Q: What does r²SCAN give for Al3GaPSb3 (space group Pm, #6) (remark: without LO-TO splitting)?
A: The highest zone-center phonon is 393 cm⁻¹.

Q: What does PBEsol give for MgBe2N2 (space group P-3m1) (remark: without LO-TO splitting)?
A: The highest zone-center phonon is 795 cm⁻¹.

Q: What does PBEsol give for Hg6S5Se (space group P3m1, #156) (remark: without LO-TO splitting)?
A: The highest zone-center phonon is 280 cm⁻¹.

Task: estimate the r²SCAN result for SnTiZn2O6 (space group R3, #146) (remark: without LO-TO splitting).
Answer: highest zone-center phonon 735 cm⁻¹

Q: What does HSE06 give for CaMo2O4 (space group I41/amd) (+2.4% uniaxial strain along [100]) (remark: without LO-TO splitting)?
A: The highest zone-center phonon is 594 cm⁻¹.

Task: estimate the PBEsol result for PbZr3Ba4O12 (space group Im-3m, #229) (uniaxially strained by -1.6% along [111]) (remark: without LO-TO splitting).
Answer: highest zone-center phonon 767 cm⁻¹

Q: What does PBEsol give for CdAgNaGeO4 (space group I-4, #82) (remark: without LO-TO splitting)?
A: The highest zone-center phonon is 702 cm⁻¹.

Q: What does LDA give for stannous oxide (space group P63mc, #186) (remark: without LO-TO splitting)?
A: The highest zone-center phonon is 537 cm⁻¹.